First-principles data

Calculations on tin at the antimony position in RbSb₂ in C2/m (crystallographic site 4i, (x, y, z) = (0.1, 0, 0.61)) with r2SCAN+rVV10 with HSE06 band edges yield a number of unpaired electrons in the 0 charge state of 1 and a number of unpaired electrons in the -1 charge state of 0.00. With r2SCAN with HSE06 band edges, we obtain for magnesium at the sodium position in RbNa₂TmF₆ in R3 (on the 3a site, fractional coordinates 0, 0, 0.22) (remark: further charges may be stable) a number of unpaired electrons in the +1 charge state of 0.00 and a number of unpaired electrons in the 0 charge state of 1. Calculations on a zirconium vacancy defect in Zr₃O₃N₂ in Cmcm (multiplicity 4, Wyckoff letter c, fractional position 0, 0.19, 0.25) with r2SCAN with HSE06 band edges yield a number of unpaired electrons in the +2 charge state of 0.00, a number of unpaired electrons in the +1 charge state of 1, a number of unpaired electrons in the 0 charge state of 0.00 and a number of unpaired electrons in the -4 charge state of 0.00. With r2SCAN with HSE06 band edges, we obtain for chlorine at the oxygen position in AgCuO₂ in C2/m a number of unpaired electrons in the +1 charge state of 0.00 and a number of unpaired electrons in the 0 charge state of 1. With r2SCAN with HSE06 band edges, we obtain for fluorine at the oxygen position in ordered BaHf₀.₅Ti₀.₅O₃ in P4mm (Wyckoff site 1b, x = 0.5, y = 0.5, z = 0.96) (remark: further charges may be stable) a number of unpaired electrons in the +1 charge state of 0.00 and a number of unpaired electrons in the 0 charge state of 1. With r2SCAN+rVV10 with HSE06 band edges, we obtain for As on Ga's site in Ga4Sb3As in P-43m (remark: further charges may be stable) a number of unpaired electrons in the +1 charge state of 1 and a number of unpaired electrons in the 0 charge state of 0.00. With r2SCAN with HSE06 band edges, we obtain for zirconium at the lutetium position in Lu₅GaS₉ in P-1 (crystallographic site 2i, (x, y, z) = (0.36, 0.16, 0.77)) (remark: further charges may be stable) a number of unpaired electrons in the +1 charge state of 0.00 and a number of unpaired electrons in the 0 charge state of 1. Calculations on F on O's site in SrSiO3 in Pm-3m with r2SCAN with HSE06 band edges (remark: further charges may be stable) yield a number of unpaired electrons in the +1 charge state of 0.00 and a number of unpaired electrons in the 0 charge state of 1. With r2SCAN with HSE06 band edges, we obtain for antimony at the tin position in Ba₆SnNb₄O₁₈ in R-3m a number of unpaired electrons in the +1 charge state of 0.00 and a number of unpaired electrons in the 0 charge state of 1. Calculations on nitrogen at the sulfur position in Sr₃Te₂S in I4/mmm with r2SCAN+rVV10 with HSE06 band edges yield a number of unpaired electrons in the +3 charge state of 2, a number of unpaired electrons in the +2 charge state of 1, a number of unpaired electrons in the +1 charge state of 0.00, a number of unpaired electrons in the 0 charge state of 1 and a number of unpaired electrons in the -1 charge state of 0.00. Calculations on silicon at the gallium position in GaPSeS₃ in P1 with r2SCAN with HSE06 band edges yield a number of unpaired electrons in the +1 charge state of 0.00, a number of unpaired electrons in the 0 charge state of 1 and a number of unpaired electrons in the -1 charge state of 0.00. Calculations on F on O's site in SiO2 in C2221 (site 8c at 0.16 0.22 0.95) with r2SCAN with HSE06 band edges yield a number of unpaired electrons in the +1 charge state of 0.00, a number of unpaired electrons in the 0 charge state of 1 and a number of unpaired electrons in the -1 charge state of 0.00.